At the r²SCAN on HSE06 geometries level, a N interstitial defect paired with Ta on the Hf site (Nᵢ–Ta_Hf) in m-HfO₂ (charge +1, spin 1/2, about C1 symmetry, nucleus: O with 4 Hf at 2.13 to 2.29 Å, 2.79 Å from the atom with the most spin) (remark: this charge is never the stable one) shows a ¹⁷O quadrupole coupling constant of -0.79 MHz and a site spin magnetisation (Voronoi-cell integration) of 0.013 electrons.

At the HSE06 hybrid DFT level, Hf on Al's site next to N on O's site in alpha-Al2O3 in R-3c (charge -1, spin 1/2, about C1 symmetry, nucleus: O with 3 Al at 1.81 to 2.05 Å and 1 Hf at 2.21 Å, 2.21 Å from the atom with the most spin) (remark: the sign means little, as η is near 1) shows a ¹⁷O quadrupole coupling constant of 2.43 MHz and an asymmetry parameter of the electric-field-gradient (EFG) tensor of 0.95.

According to DD-PBE0 on HSE06 geometries, F on the O site paired with F on the O site (F_O–F_O) in periclase (MgO) (charge +1, spin 1/2, about D2h symmetry, nucleus: O with 6 Mg at 2.09 to 2.14 Å, 2.09 Å from the atom with the most spin, mean of 4 alike) (remark: this charge is never the stable one; the sign means little, as η is near 1) has a ¹⁷O quadrupole coupling constant of -0.19 MHz.

At the r²SCAN on HSE06 geometries level, Tc on the Ti site (Tc_Ti) in tetragonal SrTiO₃ in I4/mcm, #140 (charge -1, spin 1, about C2h symmetry, nucleus: O with 1 Ti at 1.86 Å, 1 Tc at 2.02 Å and 4 Sr at 2.75 to 2.80 Å, 2.02 Å from the atom with the most spin, mean of 2 alike) (remark: some of the distortion may be the host's own) shows a ¹⁷O quadrupole coupling constant of -2.06 MHz and a site spin magnetisation (Voronoi-cell integration) of 0.056 electrons.

At the r²SCAN on HSE06 geometries level, Al on Zr's site next to W on Hf's site in HfZrO4 in Pc (polar orthorhombic phase, Hf and Zr in alternate (001) planes, charge 0, spin 1/2, about C1 symmetry, nucleus: O with 1 W at 2.06 Å, 2 Zr at 2.12 to 2.24 Å, 1 Hf at 2.35 Å and 1 O at 2.37 Å, 2.06 Å from the atom with the most spin) shows a ¹⁷O quadrupole coupling constant of -3.05 MHz and a site spin magnetisation (Voronoi-cell integration) of 0.041 electrons.

According to r²SCAN on HSE06 geometries, La on the Zr site paired with F on the O site (La_Zr–F_O) in tetragonal ZrSiO₄ in I4₁/amd, #141 (charge -1, spin 1/2, about Cs symmetry, nucleus: O with 1 Si at 1.61 Å and 2 Zr at 2.18 to 2.21 Å, 2.21 Å from the atom with the most spin, mean of 2 alike) (remark: this charge is never the stable one) has a ¹⁷O quadrupole coupling constant of -2.52 MHz and a site spin magnetisation (Voronoi-cell integration) of 0.036 electrons.

According to r²SCAN on HSE06 geometries, a H interstitial defect paired with Ti on the Hf site (Hᵢ–Ti_Hf) in zircon-type HfSiO₄ (charge 0, spin 1/2, about C1 symmetry, nucleus: O with 1 Si at 1.62 Å, 1 Hf at 2.11 Å and 1 Ti at 2.17 Å, 2.17 Å from the atom with the most spin) (remark: the sign means little, as η is near 1) has a ¹⁷O quadrupole coupling constant of -2.74 MHz.

According to r²SCAN on HSE06 geometries, Si on the Zr site paired with Mg on the Zr site (Si_Zr–Mg_Zr) in monoclinic ZrO₂ (charge -1, spin 1/2, about C1 symmetry, nucleus: O with 3 Zr at 2.06 to 2.18 Å, 2.51 Å from the atom with the most spin) (remark: this charge is never the stable one; the sign means little, as η is near 1) has a ¹⁷O quadrupole coupling constant of -1.35 MHz.